Simulation summary

MgRh2B2 [I4/mmm], on the lattice of MgCo2B2 / r2SCAN / mean nearest-neighbor separation 2.030 Å / average nearest-neighbor distance at the 4-coordinate Rh site 2.090 Å
orthorhombic Sn3MgO4 [Amm2], shear strain of +3% between the [010] and [100] directions / r2SCAN+rVV10 / mean nearest-neighbor separation 2.090 Å / minimum first-shell coordination distance d_min of Sn 2.183 Å / longest Sn–X distance (X = first-shell neighbor) 2.223 Å